First-principles data

| Crystal | Case | Method | Remark | Result |
|---|---|---|---|---|
| hydroxylated anatase TiO2 (001) facet with 4.7 singly coordinated OH groups per nm² | surface Ti atom (bonded to 5 O, and to N of the adsorbate; 1.5 Å below the adsorbate-free surface's top heavy atom) beside intact adsorbed NEt3, 0.78 nm⁻² coverage | r²SCAN ΔSCF on r²SCAN+rVV10 geometries | the real surface's full reconstruction is left out; its calibration, in a metal, may not carry over; at best metastable, as a reacted form is lower; less sure for a transition metal in a compound | Ti 2p3/2 core-level binding energy (CLBE, from the surface's pre-adsorption vacuum level, aligned to one measured peak) 463.34 eV |
| bare (100) face of TiN | surface Ti atom (bonded to H and 5 N; 0.1 Å above the adsorbate-free surface's top heavy atom) beside reacted HI (split into I (on Ti) and H (on Ti)), 0.86 nm⁻² coverage | RPBE ΔSCF on r²SCAN+rVV10 geometries | its lab check passed, but had no case like this; its calibration, in a metal, may not carry over; other products may be lower | Ti 2p3/2 binding energy (referenced to the Fermi level, calibrated to one measured line) 454.94 eV |
| metal-insulator-metal stack (amorphous HfO2, TiN(001) electrodes) | Ti atom (bonded to 5 N at 1.98 to 2.17 Å and 1 F at 2.03 Å; bonded to the added F; in the electrode's outer plane) at interstitial F (1.7 Å into the amorphous HfO2 from the electrode's outer plane) in a stack | LAK ΔSCF on r²SCAN geometries | atoms' shifts narrowly missed their lab check; one small model of the interface; the stack has a lower, rebuilt form; includes a wider rearrangement of the stack; atoms move off their sites | Ti 2p3/2 BE (vs. EF, calibrated to one measured line) 454.97 eV; Ti 2p core-level shift relative to the mean binding energy inside the defect-free electrode -0.08 eV |
| pristine C54 TiSi2(001) | surface Ti atom (bonded to 8 Si, and to C of the adsorbate; 0.1 Å below the adsorbate-free surface's top heavy atom; one of 2 alike) beside reacted CF2 (split into CF (on Si and Ti) and F (on Ti)), 0.64 nm⁻² coverage | PBEsol ΔSCF on r²SCAN+rVV10 geometries | its lab check passed, but had no case like this; the thin slab distorts; the surface is metastable, as it has a lower form; its calibration, in a metal, may not carry over; other products may be lower | Ti 2p3/2 binding energy (referenced to the Fermi level, calibrated to one measured line) 453.76 eV |